Computed values

Formula & System & Functional & Remark & Result \\
\hline
surface step MoOF$_4$* + Zn* → MoOF$_3$* + ZnF* on the (110) face of molybdenum & - & optB88-vdW//rev-vdW-DF2 & this method puts whole depositions too far uphill & ΔE of reaction with adsorbates at infinite separation -0.29 eV \\
wurtzite Al0.67Sc0.33N with La on 4.17% of the cation sites & stress-free, one quasi-random Al30Sc16La2N48 cell & HSE06 hybrid DFT & not checked against measurements & lattice constant a 3.299 Å; lattice constant c 5.039 Å \\
decomposition CHNH$_2$* → CHNH* + H* over MnP-structured RhSi (011), Si termination, axes b < a < c & - & harmonic transition-state theory on r2SCAN+rVV10//rev-vdW-DF2 & the same calculation in rev-vdW-DF2 missed its lab check on barriers; the barrier may be too low, as DFT didn't follow the whole path & log10 k$_f$(200 °C) in s⁻¹ 5.9; log10 k$_f$(300 °C) in s⁻¹ 7.1; log10 k$_f$(400 °C) in s⁻¹ 7.9; log10 of the site-normalized backward rate constant in s⁻¹ at unit coverages, 300 °C 5.3 \\
vacancy-compensated Ba-doped Pca2₁ HfO$_2$, Ba on 3.12% of cation sites and vacancies on 1.56% of O sites & zero stress, single Hf$_{31}$BaO$_{63}$ SQS, single domain, axis 1 ∥ long axis, axis 3 ∥ P (fluorite reference) & r2SCAN+rVV10 & - & frozen-ion piezoelectric stress coefficient e33 0.58 C/m²; internal-strain term of e33 -1.99 C/m²; frozen-ion elastic constant C33 438 GPa \\
gas-phase dissociative electron attachment e⁻ + AsH(vinyl) → As(vinyl) + H⁻ & - & r2SCAN-D4//ωB97X-D3(BJ) & not checked against measurements & minimum energy thermochemically required for the reaction at 0 K 2.22 eV \\
gas-phase reaction WCl5 + B(OH)(OSiH3)2 → W(OB(OSiH3)2)Cl4 + HCl & second reactant: a molecular model of boron's hydroxyl; surface modeled: silica & ωB97M-V//ωB97X-D3(BJ) & not checked against measurements; strong spin-orbit coupling is left out & Δ$_r$H(298 K) -25.3 kJ/mol; Gibbs free energy change for the reaction at 100 °C and 1 bar -15.2 kJ/mol; Gibbs free energy change for the reaction at 200 °C and 1 bar -11.9 kJ/mol; Gibbs free energy change for the reaction at 300 °C and 1 bar -8.5 kJ/mol; Gibbs free energy change for the reaction at 400 °C and 1 bar -5.1 kJ/mol \\
amorphous In-Ga-Zn-O (In:Ga:Zn = 4:1:1) & 102 O atoms, pristine structure from quench run 1 & r2SCAN meta-GGA & such values missed their lab check; a learned potential made the glass & mean absolute ¹⁷O quadrupolar coupling constant C_Q over all sites 3.28 MHz; average magnitude of C_Q(¹⁷O) for the 44 O atoms bonded to 3 metals 4.52 MHz; average magnitude of C_Q(¹⁷O) for the 58 O atoms bonded to 4 metals 2.34 MHz \\
TaF5 adsorbed on bare NiAl(110) & coverage 1.08 per nm², intact & r2SCAN+rVV10 & this method missed its lab check; counts from the monomer, though the vapour can be largely dimers & E$_{ads}$ (negative for stable adsorption) -1.70 eV \\
a-InGaZnO$_4$ (cooling rate 3 K/ps) & O atom (of a hydroxyl; neighbours Ga at 1.93 Å (which has 4 O), In at 2.25 Å (5 O), Zn at 2.27 Å (4 O); H at 1.018 Å; 1.02 Å from the defect) at interstitial H (charge -1; as a hydroxyl; nearest metals Zn at 2.4 Å, Ga at 2.5 Å, In at 2.6 Å, In at 2.7 Å and Zn at 3.0 Å) & HSE06 ΔSCF on r2SCAN geometries & a learned potential made the glass; it may ionize in a larger cell; metals trap two of the electrons, and in HSE06 such forms are almost never as stable as charge +1; includes a lasting rearrangement of the glass; without the cell's charged background, about 0.2 eV higher per unit of positive charge & O 1s core-level binding energy shift relative to the O average in the defect-free film 1.39 eV \\
gaseous MoO2Cl2(OH2) & name: aquadichlorodioxomolybdenum & ωB97M-V//ωB97X-D3(BJ) & not checked against measurements & VIE 11.50 eV; adiabatic ionization potential 10.41 eV; EA_v 1.43 eV; EA_ad (anion is a loosely bound fragment complex) 2.83 eV; VDE of the anionic complex of weakly interacting fragments 3.67 eV \\
wurtzite Al$_{0.67}$Sc$_{0.33}$N containing 16.7 at.% boron relative to total cations & single-domain (0001) epitaxial film, +3% biaxial strain, alloy modeled by one Al$_{24}$Sc$_{16}$B$_8$N$_{48}$ SQS & DFT (PBEsol) & not checked against measurements & elastic stiffness C$_{11}$ 230 GPa; elastic stiffness C$_{12}$ 118 GPa; elastic stiffness C$_{13}$ 116 GPa; elastic stiffness C$_{33}$ 149 GPa; elastic stiffness C$_{44}$ 106 GPa \\
an isolated pair of neutral Li and Rh atoms & lowest electronic state found, relative to the separate atoms & scalar-relativistic ωB97M-V & not checked against measurements & interaction energy at a separation of 1.4 Å 2.284 eV; interaction energy at a separation of 1.5 Å 1.223 eV; interaction energy at a separation of 1.6 Å 0.261 eV; interaction energy at a separation of 1.8 Å -0.854 eV; interaction energy at a separation of 2 Å -1.385 eV \\